DFT results

C (carbon) (Fd-3m, #227), shear plane (111), shear direction [11-2], isotropic tension held at 2 GPa, remaining stresses relaxed, with the hydrostatically expanded crystal as the stress and strain reference by DFT-r2SCAN → volume change (at 21% shear strain) 1.0 %, volume change (at 24.5% shear strain) 1.4 %, volume change (at 28% shear strain) 1.7 %, volume change (at 30.2% shear strain) 2.0 %, volume change (at 31.5% shear strain) 2.2 %, volume change (at 32.4% shear strain) 2.5 %
Fe (iron) (Im-3m, #229), under (110)[1-10] shear, all other stress components relaxed by DFT-PBEsol → volume change (at 21% shear strain) 1.4 %, volume change (at 24.5% shear strain) 1.7 %
LiTaO3 (lithium tantalate) (R3c, #161), LiNbO3 prototype, uniaxial deformation normal to the (0001) plane, zero transverse strain by DFT-r2SCAN (remark: past the first instability in r2SCAN) → volume change (at 18.8% tensile strain) 18.8 %, volume change (at 19.1% tensile strain) 19.1 %, volume change (at 19.5% tensile strain) 19.5 %, volume change (at 21% tensile strain) 21.0 %
CoSi2 (cobalt disilicide) (Fm-3m, #225), fluorite structure, [111] tension superimposed on a constant hydrostatic tension of 2 GPa, other stress components relaxed, stress and strain relative to the hydrostatic state by DFT-r2SCAN → volume change (at 1% tensile strain) 0.4 %, volume change (at 2.5% tensile strain) 1.1 %, volume change (at 5% tensile strain) 2.1 %, volume change (at 7.5% tensile strain) 2.9 %, volume change (at 8.8% tensile strain) 3.2 %